C/Ti(0001) penetration TS, between the most stable absorbed states of C at depths ≤ 2.15 Å and 2.15–4.3 Å, at 1.9 atoms/nm² by rev-vdW-DF2 (remark: magnetic, but relaxed without spin; a whole plane shifted sideways, so it may depend on the slab's size) => signed vertical distance of C above the clean slab's top atoms -1.89 Å, nearest-neighbor C–Ti distance 2.02 Å, q_Bader(C) -1.88 e
transition state for C diffusion into Si/Ti-terminated Ti₅Si₃(0001), between the most stable absorbed states of C at depths ≤ 2.15 Å and 2.15–4.3 Å, at 2.1 atoms/nm² by rev-vdW-DF2 => signed vertical distance of C above the clean slab's top atoms -2.38 Å, nearest-neighbor C–Ti distance 1.94 Å, nearest-neighbor C–Si distance 2.07 Å, q_Bader(C) -1.83 e